Simulation summary

Formula & Symmetry & Case & Theory & Remark & Result & experiment \\
\hline
elpasolite F6FeNaRb2 & - & - & HSE06 & - & band gap narrowing due to parallel spin alignment (HSE06) 0.00 eV; FM-state bandgap (HSE06) 5.30 eV & - \\
CoCu2O3 & #36 & - & r2SCAN & - & density 5.79 g/cm^3; energy of cohesion 4.28 eV atom⁻¹; Fermi-level density of states 0.534 per eV per atom & - \\
Ge7Pa3Si2 & #38 & - & r2SCAN & - & density 8.69 g/cm^3; formation energy ΔEcp relative to the most competing phases 110 meV/atom; energy of cohesion 4.93 eV atom⁻¹; Fermi-level density of states 0.73 per eV per atom & - \\
CsF & #216 & - & PBE & - & calculated band-gap energy 4.6 eV & CsF (Fm-3m): band gap = 10.0 eV \\
Ag2CsS4Ta & #40 & - & r²SCAN+rVV10 & - & ΔEf -0.9 eV atom⁻¹ & - \\
MnSe8Ta3 & #44 & - & r²SCAN+rVV10 & - & density 7.86 g/cm^3; formation energy ΔEcp relative to the most competing phases 50 meV/atom; energy of cohesion 5.00 eV atom⁻¹; Fermi-level density of states 0.53 per eV per atom & - \\
ThIn3 & Pm-3m & - & r2SCAN & - & density 9.06 g/cm^3; formation energy ΔEcp relative to the most competing phases -120 meV/atom; energy of cohesion 3.73 eV atom⁻¹; Fermi-level density of states 0.58 per eV per atom & density = 9.25 g/cm³ (L12, 298 K, X-ray powder diffraction) \\
NaTlTc2O8 & I-4 & - & r2SCAN & - & formation energy ΔEcp relative to the most competing phases 17 meV/atom & - \\
BaSe3Ti & #36 & - & r²SCAN+rVV10 & - & magnetic moment per atom 0.0 μB/atom & - \\
BrCl2PbTl & #63 & - & DD-RSH-CAM with spin-orbit coupling & - & calculated Eg^dir − Eg (DD-RSH-CAM) 0.30 eV & - \\
Ag5As2O8 & #81 & - & r2SCAN & - & cell volume per atom 15 Å3/atom & - \\
Re2V & #139 & - & r2SCAN & - & density 16.60 g/cm^3; formation energy ΔEcp relative to the most competing phases 39 meV/atom; energy of cohesion 6.84 eV atom⁻¹; Fermi-level density of states 0.66 per eV per atom & - \\
FeI3 & #12 & - & r²SCAN+rVV10 & - & density 4.34 g/cm^3; energy of cohesion 2.59 eV atom⁻¹ & - \\
Li2FeOSe & I4/mmm & - & r2SCAN & - & magnetic moment per atom 0.0 μB/atom & - \\
F3Fe & #63 & - & r²SCAN+U & - & maximum local magnetic moment 4.08 Bohr magnetons; saturation magnetic polarisation Js 0.00 T; magnetic energy difference ΔE = E_other − EFM (lowest-energy other order) -152 meV per magnetic atom & F3Fe (R-3c): saturation magnetisation = 0.004 T (300 K); F3Fe (pyrochlore, Fd-3m): ordered moment = 3.32 μB (for Fe, neutron diffraction) \\
Br2I4PdRb2 & #139 & - & HSEsol & - & magnetic moment per atom 0.0 μB/atom & - \\
BaCrF4 & #140 & - & r²SCAN+U & the magnetic order is undecided & magnetic moment per atom 0.7 μB/atom & - \\
CoMnS2 & #160 & - & r2SCAN & - & maximum local magnetic moment 4.03 Bohr magnetons; saturation magnetic polarisation Js 0.00 T & - \\
CsCuHfSSe2 & #63 & - & r2SCAN & - & magnetic moment per atom 0.0 μB/atom & - \\
BaMn2O6Y & #225 & - & r2SCAN & - & density 6.24 g/cm^3; formation energy ΔEcp relative to the most competing phases 165 meV/atom; energy of cohesion 5.63 eV atom⁻¹; Fermi-level density of states 0.10 per eV per atom & - \\
BeMg3Po4 & #121 & - & HSEsol & - & calculated direct band gap 1.81 eV; density 5.78 g/cm^3; formation energy ΔEcp relative to the most competing phases 25 meV/atom & - \\
AgKTe & #194 & - & G0W0@r²SCAN (with r²SCAN's spin-orbit coupling added) & - & minimum vertical band gap from one-shot GW with spin-orbit coupling 1.49 eV; calculated difference between the direct and fundamental band gaps (G0W0+SOC) 0.00 eV & - \\
C2VW & #194 & compare: mixture & RPBE & - & Eg (RPBE) 0.00 eV & - \\
ClSTh & #59 & - & r2SCAN & - & magnetic moment per atom 0.0 μB/atom & - \\